First-principles data

r2SCAN+rVV10 predicts that substitutional cesium on the potassium site (12-fold site) in tetragonal CrK₃O₈ (#121) (1 in 6) has a net spin magnetisation per cell of 2 μ_B and a maximum local spin moment of 1.114 μ_B.
r2SCAN+rVV10 predicts that a neutral O vacancy (site 2 of 3) in NaSr2RuO6 (P21/c) (40-atom cell) has a net spin magnetisation per cell of 6 μ_B and a maximum local spin moment of 0.953 μ_B.
GGA-PBEsol gives neutral oxygen at an interstitial site in orthorhombic Ni₅Pt₂Fe (#65) (32-atom cell) (remark: doubtful) a net spin magnetisation per cell of 27.36 μ_B.
mTASK gives substitutional antimony on the magnesium site in tetragonal MgRb₃H₅ (#140) (1 in 4) a net spin magnetisation per cell of 1.01 μ_B and a maximum local spin moment of 0.286 μ_B.
rSCAN gives substitutional silver on the calcium site in sodalite-type Al₆Ca₄O₁₃ (1 in 8) a net spin magnetisation per cell of 1 μ_B and a maximum local spin moment of 0.384 μ_B.
r²SCAN predicts that a neutral chlorine vacancy in trigonal RhNiKCl₆ (#149) (27-atom cell) (remark: doubtful: the moment doesn't fit the electron count, so bands are partly filled on this k-mesh) has a net spin magnetisation per cell of 5.882 μ_B and a maximum local spin moment of 1.566 μ_B.
r²SCAN gives a neutral iron vacancy in hexagonal Sn₂GaFe₃ (#191) (36-atom cell) a net spin magnetisation per cell of 2.083 μ_B and a maximum local spin moment of 2.551 μ_B.
mTASK predicts that Cd substituting for Al (site 2 of 4) in Al2TeSe (P3m1) (1 in 16) (remark: doubtful: the moment doesn't fit the electron count, so bands are partly filled on this k-mesh) has a net spin magnetisation per cell of 0.786 μ_B and a maximum local spin moment of 0.049 μ_B.
HSE gives a neutral nitrogen vacancy in trigonal Al₂In₂NP₃ (#156) (32-atom cell) (remark: doubtful) a net spin magnetisation per cell of 0.500 μ_B and a maximum local spin moment of 0.053 μ_B.
r²SCAN predicts that a neutral chlorine vacancy in tetragonal Sr₂HFCl₂ (#115) (24-atom cell) has a net spin magnetisation per cell of 1 μ_B and a maximum local spin moment of 0.018 μ_B.
r²SCAN predicts that a neutral Cl vacancy (site 1 of 2) in Na2LiScCl6 (R3) (40-atom cell) has a net spin magnetisation per cell of 1 μ_B and a maximum local spin moment of 0.420 μ_B.
GGA-PBEsol gives substitutional tin on the iodine site (site 1 of 2) in monoclinic AuRbI₄O₁₂ (#5) (1 in 8) (remark: doubtful) a net spin magnetisation per cell of 0.108 μ_B and a maximum local spin moment of 0.018 μ_B.
r²SCAN gives substitutional cadmium on the silicon site (site 2 of 2) in orthorhombic SiO₂ (#72) (8.33% Cd) a net spin magnetisation per cell of 2 μ_B and a maximum local spin moment of 0.468 μ_B.
PBEsol+SOC gives substitutional manganese on the tungsten site in hexagonal WO₃ (#191) (16.7% Mn) (remark: doubtful: the moment doesn't fit the electron count, so bands are partly filled on this k-mesh) a net spin magnetisation per cell of 2.65 μ_B, a maximum local spin moment of 1.826 μ_B and a max. abs. orbital moment on a single atom of 0.008 μ_B.
HISS predicts that a neutral tungsten vacancy in tetragonal W₄VO₁₂ (#139) (34-atom cell) (remark: doubtful) has a net spin magnetisation per cell of 1.16 μ_B and a maximum local spin moment of 0.599 μ_B.
PBEsol+U gives Rb substituting for Cs in CsFeF4 (Pbcm) (1 in 4) (remark: not the ground state) a net spin magnetisation per cell of 20 μ_B and a maximum local spin moment of 4.518 μ_B.